First-principles data

Within r²SCAN+rVV10, the reaction MoF6 → MoF5* + F* (opening one of the surface's Si-N bonds) on amorphous Si$_3$N$_4$ with F and NH surface densities of 4.3 and 4.3 nm⁻², respectively (in-plane cell area 1.16 nm²) (remark: its edge-sharing tetrahedra may be unusually reactive; one patch of a glass that a learned potential made; the slab has a lower form) is found to have a length of the new Mo-N bond in the product of 1.94 Å and a length of the new F-Si bond in the product of 1.58 Å.
Within r²SCAN+rVV10, the reaction MoF6 → MoF5* + F* (opening one of the surface's Si-N bonds) on NH$_2$/OH/NH-terminated amorphous Si$_2$N$_2$O (1.7, 3.4 and 3.4 groups/nm², respectively) (in-plane cell area 1.18 nm²) (remark: its edge-sharing tetrahedra may be unusually reactive; one patch of a glass that a learned potential made; the slab has a lower form) is found to have a length of the new Mo-N bond in the product of 1.91 Å and a length of the new F-Si bond in the product of 1.59 Å.